crystal  space group  system  theory  remark  result
Al₂Pt  Fm-3m, no. 225  point defect Fᵢ, P_F₂ = 1 bar, solid solution only, compounds not considered  r²SCAN  not checked against measurements; a lower, broken-up form of the interstitial isn't counted; beyond the dilute limit, so only a formal value  log10 of the fluorine solubility (atoms per host atom) at 100 °C 20.9; log10 of the fluorine solubility (atoms per host atom) at 400 °C 10.2; log10 of the fluorine solubility (atoms per host atom) at 800 °C 5.2
W  Im-3m, no. 229  point defect Fᵢ, P_F₂ = 1 bar, solid solution only, compounds not considered  RPBE on rescaled r2SCAN geometries  not checked against measurements  log10 of the fluorine solubility (atoms per host atom) at 100 °C -49.3; log10 of the fluorine solubility (atoms per host atom) at 400 °C -29.1; log10 of the fluorine solubility (atoms per host atom) at 800 °C -19.7
AlTiN₂  I4₁/amd, no. 141  point defect Fᵢ, kick-out configuration with F on the N site, in equilibrium with 1 bar F₂, provided no compound precipitates  RPBE on rescaled r2SCAN geometries  not checked against measurements  log10 of the fluorine solubility (atoms per host atom) at 100 °C -31.2; log10 of the fluorine solubility (atoms per host atom) at 400 °C -19.2; log10 of the fluorine solubility (atoms per host atom) at 800 °C -13.6
Cu  Fm-3m, no. 225  point defect Fᵢ, P_F₂ = 1 bar, solid solution only, compounds not considered  PBEsol on rescaled r2SCAN geometries  not checked against measurements  log10 of the fluorine solubility (atoms per host atom) at 100 °C -13.0; log10 of the fluorine solubility (atoms per host atom) at 400 °C -8.9; log10 of the fluorine solubility (atoms per host atom) at 800 °C -7.0
AlSc  Pm-3m, no. 221  point defect Fᵢ, HF/H₂ atmosphere at 1 bar per gas, in the absence of compound formation  r²SCAN  not checked against measurements  log10 of the fluorine solubility (atoms per host atom) at 800 °C -2.0
Pt  Fm-3m, no. 225  point defect Fᵢ, P_F₂ = 1 bar, solid solution only, compounds not considered  r2SCAN+rVV10 on rescaled r2SCAN geometries  not checked against measurements; run without spin, though r2SCAN would give the crystal moments  log10 of the fluorine solubility (atoms per host atom) at 100 °C -36.0; log10 of the fluorine solubility (atoms per host atom) at 400 °C -21.7; log10 of the fluorine solubility (atoms per host atom) at 800 °C -15.0